1. N2H4 on an a-SiO2 surface with an OH density of 4.1 nm⁻², coverage 0.69 per nm², intact: r2SCAN+rVV10 (remark: one small patch, and a learned potential made the glass; the surface is metastable, as it has a lower form) shortest O-H···N hydrogen bond length, from surface H to acceptor N 1.65 Å, largest N-H bond length change upon adsorption 0.006 Å, largest Δd(N-N) on adsorption 0.001 Å
2. trimethyl(pyrrolidino)silane adsorbed on amorphous Si3N4 with 4.3 NH2 and 4.3 NH per nm², coverage 0.86 per nm², intact: r2SCAN+rVV10 (remark: one small patch, and a learned potential made the glass; the surface is metastable, as it has a lower form) minimum H-bond length, surface N-H···N (H···acceptor distance) 2.18 Å, largest C-N bond length change upon adsorption 0.011 Å
3. H2O on hydroxylated α-Al2O3(0001) (5.1 terminal OH, 5.1 bridging OH per nm²), coverage 0.73 per nm², intact: r2SCAN+rVV10 minimum H-bond length, surface O-H···O (H···acceptor distance) 1.56 Å, largest O-H bond length change upon adsorption 0.023 Å
4. iPrOH adsorbed on Si(100)-(2×1), with one OH and one H on each dimer, and every OH on the same side of the row, coverage 0.85 per nm², intact: r2SCAN+rVV10 minimum H-bond length, surface O-H···O (H···acceptor distance) 1.64 Å, largest O-H bond length change upon adsorption 0.015 Å, largest C-O bond length change upon adsorption 0.010 Å